DFT results

ScAgSe2 in P-3m1, biaxial ε∥ = +2.25%, (10-10) plane by r2SCAN -> cell volume per atom 22.4 A^3/atom
WMo2TaSe8 in P3m1 by rVV10 -> bulk modulus K 50 GPa
In4GeO3 in I4/mmm by PBEsol -> cell volume per atom 16.4 A^3/atom
CuCdGaS3 in Cm, P1 ordered phase, 57% dissimilar pairs by HSE12 -> theoretical band gap 1.90 eV
LiNbS3 in R-3 by SCAN+rVV10 -> theoretical Eg (direct) 1.423 eV
LaZnAlGaPb in P4mm by r2SCAN -> cell volume per atom 22.9 A^3/atom
Nb3Ru4In in R-3m by MACE-MPA-0 (machine-learned potential) -> single-crystal elastic constant C44 45.30 GPa, Poisson's ratio (Hill) 0.379, longitudinal wave velocity of the polycrystalline aggregate 5.095 km s⁻¹, transverse acoustic velocity vT in polycrystalline form 2.251 km s⁻¹, Debye temperature derived from elastic moduli 299.0 K
C22H24O4 in P-1 by r2SCAN+D3(BJ) (remark: doubtful) -> hole effective mass mh* harmonically averaged over directions 7.303 m_e
I in I4/mmm, under 6 GPa by r2SCAN+D3(BJ) -> ΔV/V -17.97 %
YInCl6 in C2/m by PBEsol0 -> E_onset (α = 10 μm⁻¹) 6.090 eV, spectral reflectance at 589 nm 7.491 %, refractive index at a wavelength of 589 nm 1.754, optical extinction coefficient at a wavelength of 589 nm 0.000, refractive index at a wavelength of 193 nm 2.160, optical extinction coefficient at a wavelength of 193 nm 0.303
C6H6N2OS2 in P21, under 2 GPa by vdW-DF2 -> theoretical Eg (direct) 1.546 eV
CS2 in Pnma by r2SCAN+D3(BJ) -> theoretical band gap 3.09 eV
CuSnBi in R-3m, at 6 GPa by r2SCAN -> ΔV/V -7.938 %
TiNb3Se8 in P-3m1 by rev-vdW-DF2 -> cell volume per atom 21.6 A^3/atom
GaIn4AsSb4 in R3m, +1.5% uniaxial strain along [0001], other dimensions held by PBEsol -> theoretical band gap 0.00 eV
Lu3FeO6 in Cmc21 by r2SCAN -> E_onset (α = 10 μm⁻¹) 3.379 eV, spectral reflectance at 589 nm 14.49 %, refractive index at a wavelength of 589 nm 2.229, optical extinction coefficient at a wavelength of 589 nm 0.000, refractive index at a wavelength of 193 nm 2.332, optical extinction coefficient at a wavelength of 193 nm 0.657
Sc3GaAl2N6 in Cm by HSE06 -> theoretical Eg (direct) 3.881 eV
Pd3Cu2In2 in R-3m, -1% biaxial strain in the (0001) plane by PBEsol -> density of electronic states g(E) within roughly 0.2 eV on either side of the Fermi level 0.353 states/eV per atom, strain-induced change in total energy 2.941 meV atom⁻¹, mean in-plane stress (negative in compression) -3.078 GPa
Hf3Nb2C4 in C2/m by MS-B86bl (remark: doubtful: it includes the strain energy of another functional's geometry) -> formation enthalpy -0.85 eV per atom
Hf8Ru3Zn in P4/mmm by PBEsol -> bulk modulus K 149 GPa
chalcopyrite MgGeAs2, under 0.5 GPa by PET-OMAD-S (machine-learned potential) -> bulk modulus K 57 GPa
BeCuGaSe3 in Cc by TPSS (remark: doubtful) -> hole effective mass mh* harmonically averaged over directions 0.378 m_e
Y4P3Bi in Cmmm by r2SCAN -> mass density 5.477 g/cm^3, average distance from each atom to its closest neighbor 2.870 Å, a-axis lattice constant 8.298 Å, lattice parameter b 11.69 Å, c lattice constant 4.109 Å, average distance from the P site to its 6 nearest neighbors 2.888 Å
SrHfSn2O6 in F-43m by r2SCAN -> cell volume per atom 13.7 A^3/atom
C2As2F12N2Te4 in P21/c, under 8 GPa by rVV10 -> softest optical mode frequency at q = 0 (negative if unstable) 22.37 cm-1
In3Al2Sb3As2 in Cm by r2SCAN -> cell volume per atom 29.8 A^3/atom
RuAgCo in Pmm2 by PBEsol -> cell volume per atom 13.6 A^3/atom
Li2RhGa in F-43m, biaxial ε∥ = -2.4%, (001) plane by rev-vdW-DF2 (remark: doubtful) -> strain-induced change in total energy 4.301 meV atom⁻¹
PrAgAl3 in I4mm, +1.5% biaxial strain in the (100) plane, other dimensions held by PBEsol -> net spin moment 0.44 μB per atom
W3VS7Te in P3m1, non-spin-polarized by rev-vdW-DF2 -> a-axis lattice constant 3.208 Å, c lattice constant 25.08 Å, mass density 7.089 g/cm^3, average distance from each atom to its closest neighbor 2.426 Å
Fe3TlCd2 in P4/mmm by SevenNet-l3i5 (machine-learned potential) -> G_VRH 33.14 GPa, Hill Young's modulus EH 91.68 GPa, single-crystal elastic constant C11 162.5 GPa, single-crystal elastic constant C12 108.7 GPa, single-crystal elastic constant C13 120.4 GPa, single-crystal elastic constant C33 156.1 GPa
HfTiNbSn in P4mm by PET-MAD-S 1.6 (machine-learned potential) -> bulk modulus K 117 GPa